Simulation summary

Task: estimate the r²SCAN+rVV10 result for CH₃I adsorbate on the clean (111) surface of copper (coverage 1.14 per nm², intact).
Answer: minimum I-Cu distance between adsorbate I and surface Cu 2.73 Å, largest change in d(I–C) from the free to the adsorbed molecule 0.039 Å and largest change in d(C–H) from the free to the adsorbed molecule 0.004 Å